Calculated properties

With r2SCAN, we obtain for zabuyelite (lithium carbonate) (C2/c) a formation enthalpy of -2.02 eV atom⁻¹. In experiments on it, the formation enthalpy is -1215.9 kJ/mol (298 K).
With PBEsol, we obtain for iridium containing trace lead at 770 °C a vacancy-impurity binding energy E_B of 0.809 eV, an impurity relaxation volume of 7.14 Å3 and a hopping attempt frequency of 1.91 THz.
With r2SCAN+rVV10, we obtain for SrO2 (strontium peroxide) (I4/mmm) a net spin moment of 0.00 Bohr magnetons per atom.
With r2SCAN, we obtain for HfTeSe (Pnma) a crystal density of 7.03 g/cm3, an energy relative to the most stable decomposition products of 5 meV atom⁻¹ and a cohesive energy of the solid of 4.99 eV atom⁻¹.
Calculations on NaGe2N3 (Cmc21) with r2SCAN yield an average volume per atom of 12.2 Å³/atom.
Calculations on YbZn26OS26 (P1) with r2SCAN yield a crystal density of 4.29 g/cm3, an energy relative to the most stable decomposition products of 33 meV atom⁻¹ and a cohesive energy of the solid of 3.26 eV atom⁻¹.
With r2SCAN+rVV10, we obtain for ordered ZnTe0.2Se0.8 (I-4) a formation enthalpy of -0.76 eV atom⁻¹.
Calculations on Ba2PdO2Cl2 (I4/mmm) with r2SCAN+rVV10 yield a net spin moment of 0.00 Bohr magnetons per atom.
Calculations on BaYS2 (P63/mmc) with r2SCAN yield a formation enthalpy of -2.31 eV atom⁻¹.
Calculations on Ba3Ti2SnO9 (P-3m1) with r2SCAN+rVV10 yield an average volume per atom of 13.1 Å³/atom.
With r2SCAN+rVV10, we obtain for NaSr8N4I5 (P-3m1) a formation enthalpy of -1.35 eV atom⁻¹.
With r2SCAN+rVV10, we obtain for Au2HfAl(111) (Fm-3m) a work function of 4.66 eV.
With r2SCAN+rVV10, we obtain for Ba2RuH6 (Fm-3m) a formation enthalpy of -0.68 eV atom⁻¹.
Calculations on Sr3BiN (Pm-3m) with r2SCAN+rVV10 yield an average volume per atom of 28.1 Å³/atom.
Calculations on La2Pd2Cd(100) (P4/mbm) with r2SCAN yield an E_surf of 1.02 J/m^2.
Calculations on MoS2: monolayer MoS2 with 1 C added and 2 S removed, structure 16dea4 with PBEsol yield an E − E_start of 1.36 eV.